Calculated properties

Formula	Theory	Result
P21/c Co2Al9(001) on P63/mmc Ti(0001)	r2SCAN+rVV10	work per unit area to separate the interface into two free surfaces 3.98 J/m²; shortest distance across the interface 2.64 Å; contact potential difference Φ(Co2Al9) − Φ(Ti) -0.536 eV
bilayer with PbI2 on top of BiTeCl	r2SCAN+rVV10	interface binding energy 8.27 meV/Å^2; interlayer distance 3.49 Å